Computed values

Calculations on CsPdPS4 in I4/mcm with r²SCAN+rVV10 yield an electric field gradient V_zz at S of 15.2 ×10²¹ V/m², a η_Q(S) of 0.94, a size of the S NMR quadrupolar coupling C_Q of 25.5 MHz and a highest nuclear quadrupole resonance frequency of sulfur of 14.5 MHz. With DFT-r2SCAN, we obtain for HfPd6Cu5 in Cmmm an electric field gradient V_zz at Hf of 3.03 ×10²¹ V/m², a η_Q(Hf) of 0.98, a size of the Hf NMR quadrupolar coupling C_Q of 247 MHz and a highest nuclear quadrupole resonance frequency of hafnium of 47.6 MHz. With r²SCAN+U, we obtain for monoclinic AgCoF5 in C2/m, monoclinic an electric field gradient V_zz at Ag of -15.8 ×10²¹ V/m², a η_Q(Ag) of 0.02, an electric field gradient V_zz at Co of 19.5 ×10²¹ V/m², a η_Q(Co) of 0.02, a size of the Co NMR quadrupolar coupling C_Q of 198 MHz and a highest nuclear quadrupole resonance frequency of cobalt of 42.4 MHz. With r²SCAN+rVV10, we obtain for tetragonal Ba2La2Sb2O in I4/mmm, tetragonal an electric field gradient V_zz at O of 4.44 ×10²¹ V/m², a η_Q(O) of 0.00, a size of the O NMR quadrupolar coupling C_Q of 2.75 MHz and a highest nuclear quadrupole resonance frequency of oxygen of 0.824 MHz.